At the r²SCAN+rVV10 level, Rb₂AgVS₄ (Fddd, orthorhombic) (temperature: 300 K) shows a phonon frequency below which 50% of the heat is carried for a grain size of 100 nm of 33 cm^-1 and a phonon frequency below which 90% of the heat is carried for a grain size of 100 nm of 101 cm^-1.
At the HSE06 + SOC level, electron transport in Sr₆SeS₅ (C2/m, monoclinic) shows a 900 K Seebeck coefficient when doped to 1e+18 carriers per cubic centimeter of -634 uV/K, a 900 K Seebeck coefficient when doped to 1e+19 carriers per cubic centimeter of -436 uV/K, a 900 K Seebeck coefficient when doped to 1e+20 carriers per cubic centimeter of -243 uV/K and a 900 K Seebeck coefficient when doped to 1e+21 carriers per cubic centimeter of -81 uV/K.